Crystal & Symmetry & Case & Theory & Remark & Result \\
\hline
reaction Ni(CH2CHCH2)(Cp)* → Ni(CH2CHCH2)* + (Cp)* on Al/Ni-terminated NiAl(110) precovered with 3.0 (Cp) per nm² & - & lateral cell area: 1.64 nm² & harmonic transition-state theory on RPBE//rev-vdW-DF2 & the barrier may be too high, as the path starts above the reactants' lowest state; DFT didn't follow the whole path; may be too fast, as any rise to the separated fragments isn't counted; the reactant is unbound in this method, so this means little & log10 of the forward rate constant in s⁻¹ (200 °C) -21.0; log10 of the forward rate constant in s⁻¹ (300 °C) -15.2; log10 of the forward rate constant in s⁻¹ (400 °C) -11.1 \\
4H-SiC & P6$_{3}$mc, no. 186 & Ge-H pair (Ge$_\text{Si}$–H$_\text{i}$), at the k site of Si, total magnetic moment 1 μ_B for q = 0 and 0 μ_B for q = -1 & r²SCAN + one-dimensional multiphonon theory with HSE06 coupling & one charge is never the lowest (negative U); the pair isn't bound at some charges; from an extrapolated curve; other routes probably dominate; such values missed their lab check badly, and real capture can be far faster & direct multiphonon capture cross-section at 300 K (hole capture at charge -1) 1e-16 cm² \\
dissociation of adsorbed (CH$_{3}$)$_{3}$CNH$_{2}$ into adsorbed CH$_{3}$C(CH$_{2}$)(CH$_{3}$)NH$_{2}$ and H on Cl-precovered Mo(110) (8.0 Cl atoms per nm²) & - & lateral cell area: 1.12 nm² & RPBE//rev-vdW-DF2 & the layer rearranges into a higher form than its reference, and a lower one may exist; the barrier may be too high, as the path starts above the reactants' lowest state; the reactant is unbound in this method, so this means little & activation barrier from the adsorbed reactant 1.94 eV \\
interstitial-type O defect near the boundary of non-crystalline SiO$_{2}$ on non-crystalline InGaZnO$_{4}$ & - & 1.2 Å into the amorphous InGaZnO4 from interface 1, bonded to 1 In + 1 O at charge +2, bonded to 2 Ga + 1 In at charge -2 & r²SCAN & one site in one model; the defect moves or rebonds away from this site; not converged with the cell's size; the same calculation in HSE06 missed its lab check & effective correlation energy U (charge -1) -0.48 eV \\
cubic BN & - & Mn replacing B (Mn$_\text{B}$), charge +2, spin 1, about Td symmetry, nucleus: B with 4 N at 1.56 to 1.57 Å, 3.63 Å from the atom with the most spin, mean of 6 alike & HSE06 & in a test radical the isotropic part was over 25% off the all-electron value & isotropic ¹¹B hyperfine coupling a 0.27 MHz; axial ¹¹B hyperfine coupling b (A∥ = a + 2b) 0.62 MHz \\
(111)-oriented germanium in which every top surface atom carries one H atom & - & etch step (*Ge)GeF3 + HCl(g) → *GeH + GeClF3(g) (HCl breaking the last Ge-Ge back bond; once the site has reacted with 2 HF), 1.25 nm² slab model & rev-vdW-DF2//r²SCAN+rVV10 & r2SCAN+rVV10 missed its lab check on barriers & activation barrier (from the adsorbed state) 1.39 eV; transition-state energy (relative to the separated reactants) 1.09 eV \\
diffusive transport of indium along the Ir(111)/TiN(111) coincidence interface (TiN terminated by Ti) & - & surface cell ratio 16:13, misorientation 13.9°, ε1 = 0.8% and ε2 = 0.8% in TiN & RPBE & the same calculation in r2SCAN missed its lab check; an idealized interface & energy of the substitutional In above the most stable state of In there 0.00 eV \\
amorphous In-Ga-Zn oxide (In:Ga:Zn = 2:1:1) & - & In atom (bonded to 6 O; 3.36 Å from the defect) at an O vacancy holding one H (charge -1; as H on metal; the missing O was bonded to 2 In and 1 Ga; nearest metals In at 2.0 Å, In at 2.1 Å, Ga at 2.1 Å, Zn at 2.7 Å and Zn at 3.2 Å) & r²SCAN & such values missed their lab check, which had only other elements; a learned potential made the glass; it may ionize in a larger cell; metals trap two of the electrons, and in HSE06 such forms are almost never as stable as charge +1 & quadrupole coupling C_Q of ¹¹⁵In -259 MHz; field-gradient asymmetry η 0.14 \\
atomic N on NbSi$_{2}$(10$\bar{1}$2), Si termination, precovered by 3.9 Si per nm² & - & lateral cell area: 1.53 nm² & rev-vdW-DF2 & the surface itself rearranges; the search may have missed a lower arrangement of the layer & shortest bond from adsorbate N to surface Si 1.72 Å; shortest bond from adsorbate N to surface Nb 2.23 Å \\
GaN & - & P-Be pair (P$_\text{N}$–Be$_\text{i}$), q = +1, S = 1/2, approximate Cs symmetry & PBEsol on HSE06 geometries & this charge is never the stable one & net spin on all the Be atoms 0.23 electrons; net spin on all the Ga atoms 0.30 electrons; net spin on all the N atoms 0.44 electrons; net spin on all the P atoms 0.03 electrons \\
Zr(CH$_{3}$)$_{2}$ adsorbed on the ZrAl$_{3}$(110) surface, D0₂₃ structure, Al-terminated & - & - & rev-vdW-DF2 & - & shortest bond from adsorbate Zr to surface Al 2.70 Å; shortest bond from adsorbate C to surface Al 2.25 Å; Zr-C bond length within the adsorbate 2.33 Å; longest C-H bond length within the adsorbate 1.12 Å \\
the reaction cyclo[CCH(O)CHCHCH]* → cyclo[C(O)CCHCHCH]* + H* on Cu(111) & - & - & harmonic transition-state theory on rev-vdW-DF2 & this method missed its lab check on barriers & log10 of the forward rate constant in s⁻¹ (200 °C) 10.1; log10 of the forward rate constant in s⁻¹ (300 °C) 10.7; log10 of the forward rate constant in s⁻¹ (400 °C) 11.1; log10 of the backward rate constant in s⁻¹ (300 °C, per site at unit coverages) 7.5 \\
CH$_{3}$OH on Rh(211) at an initial Cp coverage of 1.7 nm⁻² & - & lateral cell area: 1.78 nm² & rev-vdW-DF2 & the search may have missed a lower arrangement of the layer & shortest bond from adsorbate O to surface Rh 2.34 Å; C-H bond length within the adsorbate 1.10 Å; C-O bond length within the adsorbate 1.44 Å; O-H bond length within the adsorbate 0.99 Å \\
stepped silicon (001)-(2×1) surface, rebonded SB edge structure, all other surface sites capped by H & - & reaction Si2Cl6(g) → SiCl3* + SiCl3* (dissociative adsorption) at two neighbouring rebonded atoms at a step's foot (bare Si and bare Si), lateral cell area of 4.73 nm² & ωB97M-V//r²SCAN+rVV10 & not checked against measurements & adsorption energy before reaction (negative if bound) -1.81 eV; reaction energy (from the separated reactants to the product) -3.69 eV \\
free-standing (101) slab of tetragonal (P42/nmc) ZrO$_{2}$ with 6 cation layers & - & indexed on a 3.6 × 3.6 × 5.2 Å cell, with 2 H2O taken up on each face, doped with 2 N for O and 1 O vacancy per 45 Å² cell, dopants in the outermost cation layer & r²SCAN+rVV10 & not checked against measurements; sensitive to the arrangement of H & change on doping in the vacuum-level step (face near the dopants minus far face) -0.29 eV \\
wurtzite AlN & P63mc & Hf on Al's site next to Zn on Al's site, charge -1, spin 1/2, about Cs symmetry, nucleus: Al with 4 N at 1.87 to 1.91 Å, 3.26 Å from the atom with the most spin & HSE06 & - & quadrupole coupling eQVzz/h of ²⁷Al 3.46 MHz; field-gradient asymmetry η 0.30; net spin on the atom (in its Voronoi cell) 0.011 electrons; net s spin on the atom (in its PAW sphere) 0.004 electrons; net p spin on the atom (in its PAW sphere) 0.004 electrons; net d spin on the atom (in its PAW sphere) 0.001 electrons \\
HCHO adsorbed on the Al-terminated Ni$_{2}$Al$_{3}$(10$\bar{1}$1) surface & - & - & rev-vdW-DF2 & - & zero-point energy change on adsorption 0.08 eV; net Bader charge on the adsorbate -1.61 e; work function change on adsorption (one adsorbate per 1.21 nm²) 0.02 eV; highest harmonic wavenumber of the adsorbate 2969 cm-1 \\
H_i near the SiO$_{2}$/Si$_{0.75}$Ge$_{0.25}$(110) interface, Si$_{0.75}$Ge$_{0.25}$ strained to Si & - & 9.5 Å deep in Si$_{0.75}$Ge$_{0.25}$ from interface 2, bonded to 2 Si in the +1 charge state and to 1 Si in the -1 state & HSE06 & one site in one model; a metastable level; this method missed its lab check & transition level above valence band of amorphous SiO2 (0/-1) 4.06 eV; transition level below conduction band of amorphous SiO2 (0/-1) 3.42 eV \\
rutile TiO$_{2}$ with 1 Ti replaced by La and 1 interstitial lithium in a supercell of 16 formula units & - & lowest-energy configuration found, relaxed to zero stress, space group P1, ideal rutile axes with a ≤ b, single domain at 0 K and constant strain & r²SCAN+rVV10 with PBEsol's Born charges and ε∞ & this method missed its lab check; the rutile cell is partly reconstructed; the rutile cell can't hold a distortion that may lower it; undoped rutile TiO2 comes out much too soft & mean static permittivity 132; static permittivity along a 105; static permittivity along b 90.3; static permittivity along c 202 \\
beta-Ga2O3 & C2/m & Fe on Ga's site next to interstitial H, on the Ga site with 6 O neighbours at a mean 2.00 Å, net spin 5 μB at charge +1 and 4 μB at charge 0, in a metastable form at charge +1 & HSE06 & the host also self-traps holes; such energies were too low in their lab check & vertical emission energy if radiative (hole capture at charge 0) 2.05 eV; vertical photoionization energy (hole release from charge +1) 4.04 eV \\
the aqueous oxidation of the Ge-H bond of GeH2(SiH3)-H (a cluster model of SiGe) by H2SO5 & - & 3 further explicit waters, etchant at 1 mol/L, its parts already together, one-step oxidation & ωB97M-V/SMD//B3LYP-D4 & this method missed its lab check; probably too high, as this functional overestimates saddles with a long O-O bond & Gibbs energy of the transition state relative to the separated reactants (Ge-O forms, H-O forms, Ge-H breaks, O-O breaks and H transfer, 25 °C) 133.3 kJ/mol \\
short-circuited Mo(110)/Hf$_{0.5}$Zr$_{0.5}$O$_{2}$(001)/Mo(110) capacitor with a polar Pca2_1 film & - & 8 cation planes thick, ordered alloy, bcc Mo strained to fit the film, single domain, polarization counted from cubic fluorite, with Ge in place of all the outermost cations at its top interface, polarized toward the top interface, at the interface that the polarization points away from & r²SCAN+rVV10 & not checked against measurements; an interface reacted & areal density of contacts from the film's Zr to the electrode's Mo 13.9 per nm²; shortest length of contacts from the film's Zr to the electrode's Mo 2.94 Å; mean length of contacts from the film's Zr to the electrode's Mo 3.39 Å \\
(101) surface of α-cristobalite SiO$_{2}$ with 4.9 Q³ silanols per nm² & - & reaction O-B(OMe)2* + H2O → O-B(OH)(OMe)* + MeOH (co-reactant's ligand exchange; following O-H* + B(OMe)3 → O-B(OMe)2* + MeOH; the grafted B is bonded to one O of the surface), lateral cell size 1.63 nm² & r²SCAN+rVV10 & - & zero-point correction to the activation barrier (from the adsorbed state) -0.12 eV; zero-point correction to the transition-state energy (relative to the separated reactants) 0.00 eV; zero-point correction to the adsorption energy before reaction 0.11 eV; zero-point correction to the reaction energy (from the separated reactants to the separated products) 0.06 eV \\
5-fold site on the GaF$_{3}$(01$\bar{1}$2) surface & - & reaction Ga* + 3 F* + 3 SiBr4(g) → Ga vacancy + GaBr3(g) + 3 SiFBr3(g) at a top Ga atom (originally bonded to 5 F), A = 2.01 nm² per surface cell & r²SCAN+rVV10 & this method missed its lab check on which materials etch & overall reaction energy per atom removed 1.55 eV \\
SiI$_{3}$OCH$_{3}$* dissociation into CH$_{3}$O* + SiI$_{3}$* on the silicon-terminated (210) surface of HfSi (b < c < a setting) & - & - & RPBE//rev-vdW-DF2 & an adsorbate has partly split; the path may rise further; it probably has a faster way to split; only an estimate, as no saddle converged & activation barrier from the adsorbed reactant 0.37 eV \\
gas-phase dissociation Y(NHMe)3 → Y(NHMe)2 + NHMe & - & - & B2GP-PLYP-D3(BJ)//ωB97X-D3(BJ) & not checked against measurements & bond dissociation energy at 0 K 3.78 eV \\
amorphous In-Ga-Zn oxide (In:Ga:Zn = 1:4:1) & - & O atom (bonded to 2 In, 1 Ga and 1 Zn; 2.46 Å from the defect) at interstitial H (charge +1; as a hydroxyl; nearest metals Zn at 2.4 Å, In at 2.7 Å, In at 2.8 Å, Zn at 2.9 Å and Ga at 3.2 Å) & r²SCAN & not checked against measurements; a learned potential made the glass; without the cell's charged background, about 0.2 eV higher per unit of positive charge; with the core hole its sign may differ & initial-state O 1s binding-energy shift (relative to its element's mean in the defect-free film) 0.28 eV; initial-state O 1s binding-energy shift (relative to the same atom without the defect) 0.17 eV \\
the aqueous cleavage of the Si-N bond of SiF3-NHSiH3 (a cluster model of silicon nitride) by OH⁻ & - & no further explicit waters, etchant at 1 mol/L, associative path & ωB97M-V/SMD//B3LYP-D4 & this method missed its lab check; the change with temperature is unreliable; with so few waters the barrier may be far off; ωB97M-V's Si-N barriers are far below those from measured etch rates & Gibbs energy barrier at 80 °C (largest rise from the reactants or any minimum reached first) 117.8 kJ/mol; log10 of the Eyring rate per bond in s⁻¹ (80 °C, 1 mol/L of etchant) -4.6 \\
monoclinic As$_{2}$Se$_{3}$ & - & Sr replacing As (Sr$_\text{As}$), 4e site, 3-fold Se coordination, ⟨d⟩ = 2.42 Å & r²SCAN+rVV10 & - & Bader charge of the Sr atom (defect charge +3) 1.53 e; Bader charge of the Sr atom (defect charge +1) 1.50 e; Bader charge of the Sr atom (defect charge -1) 1.49 e \\
OH-terminated m-HfO$_{2}$($\bar{1}$11) (terminal OH: 2.3 nm⁻², bridging OH: 2.3 nm⁻²) & - & O atom (in C4FeO4; bonded to C, and to Hf of the surface; one of 2 alike) of the adsorbed product of the step Fe(CO)5 → Fe(CO)4* + CO, surface coverage 0.76 nm⁻² & r²SCAN ΔSCF on r²SCAN+rVV10 geometries & not checked against measurements; the product may have lower forms & initial-state part of the O 1s shift (relative to O bonded to C in gaseous Fe(CO)5, a mean over 5 such atoms) -0.14 eV \\
C14 YOs$_{2}$ & P6$_{3}$/mmc, no. 194 & - & PBEsol & not checked against measurements; the lattice has imaginary phonons at 295 K in one or more functionals & ballistic conductance per area (across the (0001) plane) 0.902 ×10¹⁵ S/m²; ballistic conductance per area (across the (10-10) plane) 0.623 ×10¹⁵ S/m²; ballistic conductance per area (across the (11-20) plane) 0.632 ×10¹⁵ S/m²; ballistic conductance per area (across the (10-11) plane) 0.743 ×10¹⁵ S/m²; ballistic conductance per area (mean over all planes) 0.765 ×10¹⁵ S/m² \\
amorphous gallium zinc oxide with an atomic Ga:Zn ratio of 2:1 & - & Ga atom (bonded to 4 O and 1 H; to 4 O without the defect; 1.75 Å from the defect) at an O vacancy with one H 3.6 Å away (charge -1; as H on metal; the missing O was bonded to 2 Ga and 1 Zn; the metals nearest to the vacant site are Ga at 1.5 Å, Ga at 1.6 Å, Zn at 2.1 Å, Ga at 3.2 Å and Ga at 3.2 Å) & r²SCAN & not checked against measurements; a learned potential made the glass; metals trap two of the electrons; includes a lasting rearrangement of the glass; without the cell's charged background, about 0.2 eV higher per unit of positive charge; with the core hole its sign may differ & initial-state Ga 1s binding-energy shift (relative to its element's mean in the defect-free film) -0.06 eV; initial-state Ga 1s binding-energy shift (relative to the same atom without the defect) 0.26 eV \\